formula & symmetry & system & method & remark & formation energy [eV] \\
\hline
AuMnSn & F-43m & neutral Au vacancy, 24-atom cell, from the pure elements & vdW-DF2 & doubtful: it includes the strain energy of another functional's geometry & 0.13 \\
tantalum carbide & P6$_3$mc, #186 & neutral Ta vacancy (site 1 of 2), 32-atom supercell, Ta-rich conditions & PBE & - & 4.02 \\
Ta2NbC3 & Immm & neutral Ta vacancy, 30-atom cell, from the pure elements & MACE-MPA-0 (machine-learned potential) & - & 4.15 \\
BiSb3SeTe5 & Cm & neutral Se-on-Te antisite (site 4 of 5), 30-atom cell, from the pure elements & r2SCAN+rVV10 & doubtful: it includes the strain energy of another functional's geometry & -0.14 \\
Pt2Ge & P31m & neutral Ge vacancy (site 1 of 2), 27-atom cell, Pt-rich & PET-MAD-S 1.6 (machine-learned potential) & - & 0.55 \\
LiCu$_3$ & Fmmm, #69 & neutral Cu vacancy (site 1 of 2), -0.5% biaxial (110) strain, 32-atom supercell, Cu-rich conditions & RPBE & - & 1.03 \\
Al$_3$Ag & Pm-3m, #221 & neutral Ag-on-Al antisite defect, 32-atom supercell, Al-rich conditions & PBE+D3(BJ) & doubtful: it includes the strain energy of another functional's geometry & -0.54 \\
Ga$_2$Al$_3$P$_4$As & Cm, #8 & neutral P-on-Al antisite defect (site 2 of 3), 30 atoms per supercell, pure elements as reference & PBEsol & - & 2.88 \\
TaCu & R-3m, #166 & neutral H in an interstitial position, 32-atom supercell, Cu-rich conditions & PBEsol & doubtful: it includes the strain energy of another functional's geometry & -0.41 \\
cuprite-type gold(I) oxide & - & neutral native Au interstitial, 24-atom supercell, Au-rich conditions & r²SCAN & doubtful & 1.71 \\
ordered Zr$_{0.25}$Ti$_{0.75}$O$_2$ & Pm, #6 & neutral O vacancy (site 5 of 8), 24 atoms per supercell, pure elements as reference & MACE-MPA-0 (machine-learned potential) & doubtful & 5.71 \\
ordered Ga$_{0.5}$Al$_{1.5}$O$_3$ & R3, #146 & neutral Li in an interstitial position, 40 atoms per supercell, pure elements as reference & AM05 & doubtful: it includes the strain energy of another functional's geometry & 2.77 \\
barium triselenide & P-42$_1$m, #113 & neutral native Se interstitial, 32-atom supercell, Se-rich conditions & PBEsol & - & 1.53 \\
Sb$_2$SeTe$_2$ & P1, #1 & neutral Se vacancy (site 2 of 3), 30 atoms per supercell, pure elements as reference & PBE+D3(BJ) & - & 1.58 \\
LaOI & P4/nmm & neutral O vacancy, 24-atom cell, from the pure elements & PBE & doubtful: it includes the strain energy of another functional's geometry & 6.44 \\
CuAu-I ordered In$_{0.5}$Ga$_{0.5}$As & P-4m2, #115 & neutral Li in an interstitial position, 32 atoms per supercell, pure elements as reference & LDA & doubtful: it includes the strain energy of another functional's geometry & -0.59 \\